zinc-blende SiC, substitutional titanium impurity at the carbon site, defect charge +1, 1 unpaired spin, Ti shifted off its lattice site, akin to an interstitial-vacancy complex by r²SCAN → Ti–C distance for the 3 nearest C atoms among the neighbors of Ti and of its initial site 2.17 Å, Ti–C stretching force constant for the 3 nearest C atoms among the neighbors of Ti and of its initial site 6.2 eV/Å², Ti–Si distance for the 3 nearest Si atoms among the neighbors of Ti and of its initial site 2.28 Å, Ti–Si stretching force constant for the 3 nearest Si atoms among the neighbors of Ti and of its initial site 14.6 eV/Å², titanium–silicon separation for the 4th closest Si in the combined coordination environment of Ti and its unrelaxed site 2.93 Å, stretching constant k(Ti–Si) for the 4th nearest Si among atoms neighboring Ti or its starting site 0.0 eV/Å²